compound  space group  system  theory  distance from Si to its nearest atom (at the core, charge -1) [Å]  Löwdin charge of Si (at the core, charge -1) [e]  distance of its best site from the core's centre (charge -1) [Å]  excess Voronoi volume of its best site in the clean core (charge -1) [%]
GaP  F-43m  Si_P at the Ga core of the perfect 60° dislocation, Burgers vector 1/2⟨110⟩, line along ⟨110⟩, glide plane (111), core structure: glide set, with a 5/7 ring and a single period, one defect per 15.4 Å of line  r2SCAN  2.37  -0.06  3.1  15.8
GaAs  F-43m  Si_Ga substitutional defect in the Ga core of a 60° full dislocation, Burgers vector 1/2⟨110⟩, line along ⟨110⟩, glide plane (111), core structure: glide set, with a 5/7 ring and a single period, one defect per 16.0 Å of line  r2SCAN  2.34  0.13  1.0  16.6